Simulation summary

With PBEsol, we obtain for Ag6GeWS8 [Pm] an average nearest-neighbor distance at the 4-coordinate W site of 2.217 Å.
With PBE+D3(BJ), we obtain for trigonal BeSe<sub>2</sub>Zn [P3m1, #156] a theoretical direct gap E<sub>g</sub>,dir of 2.280 eV.